| Compound | Space group | Method | Result |
|---|---|---|---|
| Sc$_2$MnAl$_3$ | P6$_3$/mmc | DFT (r2SCAN) | 3d-projected local density of states at the Fermi level per eV per scandium atom 0.81; 3d-projected local density of states at the Fermi level per eV per manganese atom 0.72; 3p-projected local density of states at the Fermi level per eV per aluminum atom 0.18 |
| Hf2Ga2Al | C2/m | DFT (r2SCAN) | 5d-projected local density of states at the Fermi level per eV per hafnium atom 0.75; 4s-projected local density of states at the Fermi level per eV per gallium atom 0.012; 4p-projected local density of states at the Fermi level per eV per gallium atom 0.13; 3p-projected local density of states at the Fermi level per eV per aluminum atom 0.12 |
| Sr2Pd6ZnB | R-3m | DFT (r2SCAN) | 4d-projected local density of states at the Fermi level per eV per strontium atom 0.24; 4d-projected local density of states at the Fermi level per eV per palladium atom 0.13; 3d-projected local density of states at the Fermi level per eV per zinc atom 0.008; 2p-projected local density of states at the Fermi level per eV per boron atom 0.47 |
| Ag$_2$Ga$_3$Al | C2/m | DFT (r2SCAN) | 4d-projected local density of states at the Fermi level per eV per silver atom 0.045; 4s-projected local density of states at the Fermi level per eV per gallium atom 0.084; 4p-projected local density of states at the Fermi level per eV per gallium atom 0.22; 3p-projected local density of states at the Fermi level per eV per aluminum atom 0.22 |
| BaPdPtGa2 | I-4m2 | DFT (r2SCAN) | 5d-projected local density of states at the Fermi level per eV per barium atom 0.39; 4d-projected local density of states at the Fermi level per eV per palladium atom 0.25; 5d-projected local density of states at the Fermi level per eV per platinum atom 0.35; 4s-projected local density of states at the Fermi level per eV per gallium atom 0.060; 4p-projected local density of states at the Fermi level per eV per gallium atom 0.46 |
| BaPt$_4$Au$_8$ | I4/mmm | DFT (r2SCAN) | 5d-projected local density of states at the Fermi level per eV per barium atom 0.19; 5d-projected local density of states at the Fermi level per eV per platinum atom 0.62; 5d-projected local density of states at the Fermi level per eV per gold atom 0.15 |
| BaPd2Sb2 | I4/mmm | r2SCAN+rVV10 | 5d-projected local density of states at the Fermi level per eV per barium atom 0.33; 4d-projected local density of states at the Fermi level per eV per palladium atom 0.24; 5s-projected local density of states at the Fermi level per eV per antimony atom 0.047; 5p-projected local density of states at the Fermi level per eV per antimony atom 0.47 |
| Y$_2$Ni$_5$B$_4$ | C2/m | DFT (r2SCAN) | 4d-projected local density of states at the Fermi level per eV per yttrium atom 0.41; 3d-projected local density of states at the Fermi level per eV per nickel atom 0.51; 2p-projected local density of states at the Fermi level per eV per boron atom 0.25 |
| FeRuSi2 | P4/mmm | DFT (r2SCAN) | 3d-projected local density of states at the Fermi level per eV per iron atom 0.32; 4d-projected local density of states at the Fermi level per eV per ruthenium atom 0.12; 3p-projected local density of states at the Fermi level per eV per silicon atom 0.054 |
| Hf$_6$RuSn$_2$ | P-62m | DFT (r2SCAN) | 5d-projected local density of states at the Fermi level per eV per hafnium atom 0.92; 4d-projected local density of states at the Fermi level per eV per ruthenium atom 0.63; 5s-projected local density of states at the Fermi level per eV per tin atom 0.013; 5p-projected local density of states at the Fermi level per eV per tin atom 0.16 |
| VWCr | I4mm | DFT (r2SCAN) | 3d-projected local density of states at the Fermi level per eV per vanadium atom 0.40; 5d-projected local density of states at the Fermi level per eV per tungsten atom 0.23; 3d-projected local density of states at the Fermi level per eV per chromium atom 0.32 |
| Pt5ZnGe | P4/mmm | DFT (r2SCAN) | 5d-projected local density of states at the Fermi level per eV per platinum atom 0.64; 3d-projected local density of states at the Fermi level per eV per zinc atom 0.017; 4s-projected local density of states at the Fermi level per eV per germanium atom 0.049; 4p-projected local density of states at the Fermi level per eV per germanium atom 0.33 |